We ran transition-state theory on r2SCAN+rVV10 on the reaction AsH3(g) → AsH2* + H* (dissociative adsorption; AsH2 goes to the Ga atom and H to the As atom) at two bonded surface atoms (bare Ga and bare As) on bare GaAs (110) slab subjected to −1.5% in-plane strain (A = 1.31 nm² per surface cell) (remark: this method missed its lab check on barriers) and found that its log10 r (r in s⁻¹ per free site), from the gas phase at 1 Torr and 400 °C is -1.5, its log10 r (r in s⁻¹ per free site), from the gas phase at 1 Torr and 550 °C is -0.6, its log10 r (r in s⁻¹ per free site), from the gas phase at 1 Torr and 700 °C is 0.0, its log₁₀ of the first-order rate constant for reaction from the adsorbed state, in s⁻¹, at 400 °C is 4.4, its log₁₀ of the first-order rate constant for reaction from the adsorbed state, in s⁻¹, at 550 °C is 5.9 and its log₁₀ of the first-order rate constant for reaction from the adsorbed state, in s⁻¹, at 700 °C is 7.0. We ran DFT-HSE06 on V_O near the SiO2/Ge(001) interface (z = 0.7 Å into a-SiO2 (z = 0 at interface 2), bonding neighbors: 1 Ge, 1 Si) (remark: one site in one model; one charge is only metastable; this method missed its lab check; includes rebonding) and found that its total mass-weighted displacement, +2/0 is 12.4 amu^½ Å.